Relaxed structures from a DFT study of Mg on Si's site in SiC (P63mc); 4H polytype

They can include metastable forms, forms that only their symmetry keeps from distorting, and reference structures, such as a clean host or a free molecule. Many lattices were held, and may come from another functional. Learned potentials proposed many of the starting structures, and made any amorphous part.

A supercell with the defect (80 C, 1 Mg and 79 Si atoms, charge -1, net moment 1 μB), relaxed in r2SCAN:
160
Lattice="-6.1558 10.6622 0 7.6948 -2.6655 -10.0772 -12.3116 -5.3311 0" pbc="T T T"
Si -6.155 -5.321 -10.076
Si -9.217 0.001 -10.076
Si -6.16 -0.009 -10.075
Si -3.076 0.004 -10.076
Si 0.01 0.005 -10.071
Si -4.637 2.652 -10.072
Si -1.517 2.667 -10.067
C -6.157 -5.328 -8.187
C -3.083 -5.331 -8.188
C -7.695 -2.666 -8.188
C -4.617 -2.663 -8.19
C -1.538 -2.665 -8.19
C 1.542 -2.668 -8.189
C 4.618 -2.668 -8.189
C -9.229 0 -8.186
C -6.156 -0.001 -8.187
C -3.077 0.004 -8.188
C 0.003 0.003 -8.186
C 3.077 -0.002 -8.191
C -10.772 2.666 -8.188
C -7.696 2.666 -8.191
C -4.62 2.668 -8.186
C -1.535 2.67 -8.182
C 1.54 2.667 -8.189
C -6.157 5.33 -8.192
C 0.002 5.332 -8.187
C -3.078 5.323 -8.015
Si -4.62 -6.221 -7.56
Si -6.155 -3.553 -7.557
Si -3.078 -3.552 -7.56
Si 0.006 -3.558 -7.563
Si -7.696 -0.889 -7.556
Si -4.616 -0.887 -7.557
Si -1.537 -0.887 -7.56
Si 1.54 -0.896 -7.559
Si 4.614 -0.897 -7.563
Si -9.234 1.778 -7.559
Si -6.155 1.781 -7.559
Si -3.078 1.786 -7.56
Si -0.001 1.78 -7.554
Si 3.075 1.774 -7.561
Si -7.691 4.446 -7.563
Si 1.535 4.447 -7.559
Si -0.004 7.105 -7.56
Si -4.603 4.455 -7.539
Si -1.552 4.457 -7.536
Si -3.075 7.086 -7.543
C -7.699 -6.219 -5.668
C -9.239 -3.557 -5.669
C -6.155 -3.551 -5.664
C -3.079 -3.552 -5.666
C -10.769 -0.888 -5.661
C -7.695 -0.89 -5.664
C -4.616 -0.887 -5.664
C -1.539 -0.888 -5.667
C 1.535 -0.889 -5.662
C -12.313 1.777 -5.659
C -9.235 1.777 -5.662
C -6.158 1.777 -5.667
C -3.078 1.784 -5.665
C 0 1.775 -5.66
C -10.775 4.443 -5.666
C -7.696 4.442 -5.669
C -6.151 7.105 -5.667
C -4.636 4.432 -5.637
C -1.519 4.434 -5.635
C -3.077 7.126 -5.639
Si -6.162 -5.332 -5.05
Si -9.23 5.331 -5.05
Si -3.077 5.33 -5.051
Si -7.701 -2.669 -5.045
Si -4.615 -2.663 -5.029
Si -1.532 -2.669 -5.044
Si -12.308 -0.002 -5.03
Si -9.232 -0.001 -5.038
Si -6.155 0.003 -5.044
Si -3.076 0.007 -5.043
Si -0.001 -0.002 -5.037
Si 3.075 -0.002 -5.042
Si -13.853 2.668 -5.034
Si -10.775 2.666 -5.04
Si -7.694 2.667 -5.042
Si -4.621 2.666 -5.031
Si -1.535 2.667 -5.03
Si 1.537 2.665 -5.039
Si -6.157 5.328 -5.033
Si -4.614 7.997 -5.033
C -9.238 -5.335 -3.152
C -10.778 -2.667 -3.151
C -7.709 -2.674 -3.17
C -6.155 0.007 -3.168
C -3.077 0.008 -3.167
C -7.693 2.666 -3.153
C -12.324 5.325 -3.169
C -9.223 5.328 -3.169
C -3.077 5.329 -3.151
C -7.683 7.99 -3.169
C -4.616 -2.661 -3.133
C -12.306 0.003 -3.142
C -9.233 0 -3.148
C -0.003 -0.003 -3.148
C -13.847 2.664 -3.145
C -10.771 2.668 -3.149
C -4.617 2.66 -3.144
C -1.539 2.663 -3.144
C -6.157 5.331 -3.145
C -4.616 7.995 -3.145
Si -10.776 -4.445 -2.519
Si -7.698 -4.442 -2.527
Si -12.314 -1.776 -2.516
Si -9.238 -1.781 -2.517
Si -6.186 -1.769 -2.518
Si -3.046 -1.765 -2.508
Si -13.852 0.886 -2.519
Si -10.77 0.89 -2.515
Si -7.691 0.888 -2.519
Si -4.615 0.88 -2.519
Si -1.541 0.888 -2.511
Si -15.388 3.551 -2.518
Si -12.312 3.553 -2.519
Si -9.229 3.557 -2.523
Si -6.153 3.553 -2.518
Si -3.078 3.552 -2.518
Si -10.775 6.198 -2.545
Si -7.693 6.224 -2.522
Si -4.614 6.218 -2.519
Si -6.153 8.881 -2.512
C -6.334 -1.689 -0.702
C -10.774 5.99 -0.709
C -9.058 8.975 -0.698
C -10.773 -4.44 -0.624
C -12.32 -1.766 -0.622
C -9.275 -1.778 -0.623
C -13.854 0.883 -0.623
C -10.773 0.894 -0.622
C -7.705 0.91 -0.625
C -4.613 0.883 -0.626
C -1.523 0.918 -0.619
C -12.321 3.533 -0.623
C -9.224 3.544 -0.627
C -15.377 3.554 -0.623
C -6.151 3.556 -0.623
C -3.081 3.554 -0.622
C -13.856 6.221 -0.631
C -7.685 6.226 -0.627
C -4.61 6.22 -0.622
C -6.113 8.882 -0.619
Si -10.79 -2.664 0
Si -7.714 -2.649 -0.011
Si -12.312 0.004 -0.001
Si -9.235 0 -0.002
Si -6.161 -0.006 -0.006
Si -3.055 -0.009 -0.013
Si 0.001 -0.001 -0.003
Si -4.616 2.657 -0.003
Si -15.391 5.333 -0.003
Si -6.152 5.335 -0.001
Si -3.08 5.326 0
Mg -10.764 8.026 -0.015
Si -7.679 8.023 -0.012

A supercell with the defect (48 C, 1 Mg and 47 Si atoms, charge -1, net moment 1 μB), relaxed in r2SCAN:
96
Lattice="9.2337 5.3311 0 -9.2337 5.3311 0 0 5.3311 10.0772" pbc="T T T"
Si 4.616 2.674 0.004
Si 6.132 5.327 0.01
Si 1.538 8.002 0.004
Si 0.022 10.648 0.007
C 1.54 2.664 1.888
C -6.156 5.331 1.888
C -3.077 5.328 1.888
C -0.002 5.327 1.889
C 3.078 5.331 1.888
C 6.152 5.332 1.897
C -4.615 7.997 1.894
C -1.539 7.995 1.889
C 1.538 7.995 1.895
C 4.616 7.996 1.888
C 0.004 10.661 1.896
C -1.539 2.653 2.062
Si -0.012 1.787 2.538
Si -4.613 4.438 2.515
Si -1.54 4.419 2.531
Si 1.537 4.438 2.515
Si 4.616 4.443 2.523
Si -6.16 7.108 2.517
Si -3.076 7.101 2.518
Si -0.001 7.101 2.519
Si 3.084 7.108 2.516
Si 6.169 7.12 2.539
Si -1.539 9.773 2.52
Si 1.541 9.773 2.522
C 1.543 4.438 4.412
C -1.537 4.46 4.434
C -6.154 7.103 4.41
C -3.076 7.109 4.414
C 0.001 7.109 4.414
C 3.08 7.102 4.41
C 6.139 7.099 4.436
C -4.617 9.769 4.415
C -1.538 9.774 4.416
C 1.543 9.769 4.414
C 4.617 9.77 4.413
C 0.02 12.43 4.436
Si -3.079 5.333 5.035
Si 0.004 5.332 5.035
Si 3.08 5.329 5.039
Si -7.69 7.992 5.044
Si -4.62 7.993 5.034
Si -1.539 7.998 5.048
Si 1.545 7.992 5.033
Si 4.615 7.993 5.044
Si 7.696 7.997 5.025
Si -3.081 10.665 5.043
Si 0.005 10.664 5.042
Si 3.079 10.66 5.038
C 0.016 5.327 6.915
C -4.627 7.99 6.91
C -1.54 8.001 6.945
C 1.551 7.989 6.909
C 4.615 8 6.928
C -6.15 10.66 6.928
C -3.076 10.667 6.916
C 0 10.666 6.916
C 3.075 10.661 6.928
C 6.143 10.659 6.916
C -1.538 13.329 6.924
C 1.542 13.33 6.929
Si -1.535 6.2 7.532
Si 1.544 6.222 7.554
Si -6.156 8.885 7.564
Si -3.107 8.898 7.573
Si 0.029 8.894 7.565
Si 3.079 8.886 7.563
Si 6.156 8.885 7.554
Si -1.54 11.549 7.554
Si -4.612 11.554 7.561
Si 1.535 11.553 7.56
Si 4.613 11.556 7.556
Si 0.001 14.214 7.555
C -1.535 5.991 9.372
C -3.244 8.974 9.383
C 0.172 8.972 9.377
C -1.541 11.55 9.449
C 1.543 6.227 9.45
C -6.188 8.891 9.457
C 3.108 8.894 9.457
C 6.155 8.875 9.451
C -4.624 11.581 9.455
C 1.546 11.574 9.454
C 4.612 11.561 9.451
C 0.003 14.198 9.453
Si -4.626 8.026 10.064
Mg -1.545 8.029 10.062
Si 1.553 8.019 10.065
Si -6.154 10.668 10.072
Si -3.097 10.655 10.061
Si 0.011 10.659 10.065
Si 3.078 10.669 10.072
Si -1.538 13.322 10.074

A supercell with the defect (48 C, 1 Mg and 47 Si atoms, charge -1, net moment 1 μB), relaxed in HSE06:
96
Lattice="9.2337 5.3311 0 -9.2337 5.3311 0 0 5.3311 10.0772" pbc="T T T"
Si 4.617 2.675 0.003
Si 6.121 5.32 0.014
Si 1.539 8.003 0.003
Si 0.033 10.645 0.012
C 1.54 2.664 1.889
C -6.155 5.331 1.888
C -3.076 5.327 1.888
C -0.002 5.327 1.888
C 3.078 5.331 1.888
C 6.152 5.332 1.899
C -4.615 7.997 1.894
C -1.539 7.995 1.889
C 1.538 7.995 1.895
C 4.616 7.995 1.889
C 0.005 10.661 1.898
C -1.539 2.65 2.066
Si -0.009 1.787 2.541
Si -4.613 4.438 2.515
Si -1.538 4.42 2.531
Si 1.537 4.438 2.514
Si 4.615 4.442 2.524
Si -6.159 7.108 2.516
Si -3.076 7.1 2.517
Si -0.001 7.1 2.518
Si 3.083 7.108 2.517
Si 6.167 7.119 2.541
Si -1.538 9.773 2.52
Si 1.542 9.772 2.523
C 1.543 4.438 4.412
C -1.537 4.46 4.434
C -6.154 7.102 4.41
C -3.076 7.109 4.413
C 0.001 7.109 4.414
C 3.08 7.102 4.41
C 6.138 7.099 4.437
C -4.617 9.769 4.415
C -1.537 9.774 4.417
C 1.543 9.769 4.415
C 4.616 9.769 4.412
C 0.021 12.43 4.437
Si -3.08 5.332 5.033
Si 0.005 5.332 5.033
Si 3.08 5.329 5.039
Si -7.689 7.992 5.044
Si -4.62 7.992 5.033
Si -1.538 7.998 5.047
Si 1.544 7.992 5.033
Si 4.614 7.993 5.044
Si 7.696 7.996 5.023
Si -3.081 10.665 5.043
Si 0.005 10.664 5.042
Si 3.079 10.66 5.039
C 0.016 5.327 6.915
C -4.627 7.99 6.91
C -1.539 8.002 6.944
C 1.551 7.99 6.909
C 4.614 8 6.929
C -6.151 10.661 6.929
C -3.077 10.668 6.916
C 0 10.667 6.916
C 3.074 10.662 6.928
C 6.142 10.659 6.915
C -1.538 13.33 6.923
C 1.543 13.33 6.929
Si -1.538 6.202 7.518
Si 1.544 6.224 7.555
Si -6.156 8.886 7.565
Si -3.108 8.899 7.569
Si 0.03 8.897 7.567
Si 3.078 8.886 7.564
Si 6.155 8.885 7.553
Si -1.539 11.549 7.554
Si -4.612 11.555 7.561
Si 1.535 11.554 7.561
Si 4.612 11.556 7.555
Si 0.001 14.215 7.554
C -1.538 5.972 9.366
C -3.248 8.974 9.381
C 0.17 8.971 9.378
C -1.539 11.55 9.449
C 1.544 6.23 9.451
C -6.189 8.894 9.458
C 3.109 8.895 9.458
C 6.157 8.875 9.45
C -4.623 11.582 9.455
C 1.546 11.579 9.455
C 4.61 11.562 9.451
C 0.002 14.201 9.452
Si -4.63 8.026 10.063
Mg -1.543 8.038 10.067
Si 1.553 8.022 10.064
Si -6.151 10.669 10.072
Si -3.096 10.656 10.06
Si 0.016 10.657 10.061
Si 3.075 10.669 10.071
Si -1.538 13.321 10.073

A supercell with the defect (48 C, 1 Mg and 47 Si atoms, charge -1, net moment 1 μB), relaxed in PBEsol:
96
Lattice="9.2337 5.3311 0 -9.2337 5.3311 0 0 5.3311 10.0772" pbc="T T T"
Si 4.615 2.674 0.005
Si 6.145 5.331 0.002
Si 1.534 7.999 0.006
Si 0.009 10.646 0
C 1.539 2.663 1.89
C -6.156 5.33 1.889
C -3.078 5.33 1.889
C -0.004 5.329 1.891
C 3.077 5.33 1.888
C 6.153 5.334 1.894
C -4.616 7.997 1.895
C -1.54 7.997 1.889
C 1.538 7.994 1.896
C 4.617 7.996 1.889
C 0.003 10.661 1.894
C -1.537 2.659 2.065
Si -0.012 1.784 2.537
Si -4.613 4.438 2.516
Si -1.542 4.423 2.535
Si 1.537 4.438 2.515
Si 4.618 4.444 2.521
Si -6.159 7.107 2.518
Si -3.077 7.103 2.518
Si -0.002 7.104 2.52
Si 3.084 7.107 2.517
Si 6.168 7.12 2.538
Si -1.539 9.776 2.519
Si 1.539 9.773 2.521
C 1.543 4.437 4.411
C -1.537 4.463 4.435
C -6.154 7.102 4.41
C -3.076 7.11 4.413
C 0.001 7.11 4.414
C 3.081 7.101 4.409
C 6.138 7.1 4.434
C -4.617 9.77 4.414
C -1.538 9.775 4.415
C 1.543 9.769 4.414
C 4.617 9.77 4.412
C 0.021 12.43 4.436
Si -3.08 5.334 5.038
Si 0.005 5.333 5.037
Si 3.081 5.328 5.039
Si -7.689 7.992 5.045
Si -4.619 7.993 5.034
Si -1.539 7.998 5.047
Si 1.545 7.991 5.03
Si 4.615 7.993 5.045
Si 7.696 7.998 5.021
Si -3.08 10.666 5.042
Si 0.004 10.663 5.039
Si 3.08 10.66 5.039
C 0.018 5.326 6.914
C -4.625 7.99 6.91
C -1.542 7.998 6.942
C 1.552 7.987 6.907
C 4.614 8 6.929
C -6.148 10.659 6.929
C -3.075 10.668 6.915
C -0.001 10.666 6.916
C 3.075 10.661 6.928
C 6.143 10.661 6.916
C -1.538 13.33 6.922
C 1.543 13.329 6.93
Si -1.532 6.195 7.545
Si 1.545 6.219 7.554
Si -6.153 8.883 7.565
Si -3.104 8.899 7.571
Si 0.026 8.89 7.552
Si 3.078 8.886 7.562
Si 6.157 8.887 7.556
Si -4.611 11.554 7.562
Si -1.541 11.551 7.553
Si 1.535 11.551 7.56
Si 4.615 11.555 7.558
Si 0.001 14.215 7.557
C -1.53 6.009 9.375
C 1.542 6.222 9.45
C -3.241 8.979 9.384
C 0.182 8.98 9.372
C -1.545 11.553 9.449
C -6.187 8.886 9.458
C 3.105 8.895 9.456
C 6.15 8.876 9.451
C -4.628 11.582 9.456
C 1.544 11.567 9.453
C 4.612 11.56 9.452
C 0.006 14.193 9.454
Si -4.624 8.023 10.065
Mg -1.551 8.013 10.063
Si 1.557 8.008 10.071
Si -6.155 10.665 10.073
Si -3.101 10.658 10.063
Si -0.001 10.668 10.073
Si 3.078 10.667 10.073
Si -1.541 13.327 10.073

A supercell with the defect (48 C, 1 Mg and 47 Si atoms, charge -1, net moment 1 μB), relaxed in RPBE:
96
Lattice="9.2337 5.3311 0 -9.2337 5.3311 0 0 5.3311 10.0772" pbc="T T T"
Si 4.615 2.674 0.005
Si 6.144 5.331 0.003
Si 1.534 8 0.006
Si 0.011 10.647 0.001
C 1.539 2.663 1.889
C -6.156 5.33 1.889
C -3.078 5.329 1.889
C -0.004 5.328 1.891
C 3.077 5.33 1.888
C 6.153 5.334 1.895
C -4.616 7.997 1.895
C -1.54 7.996 1.889
C 1.538 7.994 1.896
C 4.617 7.996 1.889
C 0.003 10.661 1.894
C -1.537 2.659 2.064
Si -0.012 1.785 2.538
Si -4.613 4.438 2.516
Si -1.542 4.422 2.535
Si 1.537 4.438 2.515
Si 4.618 4.444 2.522
Si -6.159 7.107 2.518
Si -3.077 7.102 2.519
Si -0.003 7.103 2.52
Si 3.084 7.107 2.517
Si 6.168 7.12 2.538
Si -1.539 9.775 2.519
Si 1.539 9.773 2.521
C 1.543 4.438 4.411
C -1.537 4.463 4.435
C -6.154 7.103 4.41
C -3.076 7.11 4.413
C 0.001 7.11 4.414
C 3.081 7.102 4.409
C 6.138 7.1 4.435
C -4.617 9.77 4.414
C -1.538 9.774 4.415
C 1.543 9.769 4.414
C 4.617 9.77 4.412
C 0.021 12.429 4.436
Si -3.08 5.334 5.037
Si 0.005 5.333 5.036
Si 3.081 5.328 5.039
Si -7.689 7.992 5.045
Si -4.619 7.993 5.033
Si -1.539 7.998 5.048
Si 1.545 7.991 5.03
Si 4.615 7.993 5.044
Si 7.696 7.998 5.02
Si -3.08 10.665 5.042
Si 0.004 10.663 5.039
Si 3.08 10.66 5.038
C 0.018 5.327 6.914
C -4.625 7.99 6.91
C -1.542 7.998 6.943
C 1.552 7.987 6.908
C 4.614 8 6.929
C -6.148 10.659 6.929
C -3.075 10.668 6.916
C -0.001 10.666 6.916
C 3.075 10.661 6.928
C 6.143 10.661 6.916
C -1.538 13.33 6.922
C 1.543 13.329 6.93
Si -1.532 6.196 7.543
Si 1.545 6.219 7.554
Si -6.154 8.883 7.565
Si -3.104 8.899 7.572
Si 0.027 8.89 7.553
Si 3.078 8.886 7.562
Si 6.157 8.887 7.556
Si -4.611 11.554 7.562
Si -1.541 11.551 7.554
Si 1.535 11.551 7.56
Si 4.615 11.555 7.557
Si 0.001 14.215 7.557
C -1.53 6.009 9.375
C 1.542 6.223 9.45
C -3.24 8.978 9.385
C 0.18 8.978 9.373
C -1.545 11.552 9.449
C -6.187 8.886 9.458
C 3.105 8.895 9.456
C 6.151 8.876 9.451
C -4.627 11.582 9.456
C 1.544 11.567 9.453
C 4.612 11.561 9.451
C 0.006 14.193 9.453
Si -4.624 8.024 10.065
Mg -1.55 8.014 10.064
Si 1.557 8.008 10.071
Si -6.154 10.666 10.073
Si -3.101 10.657 10.063
Si 0 10.667 10.072
Si 3.078 10.668 10.073
Si -1.541 13.326 10.073
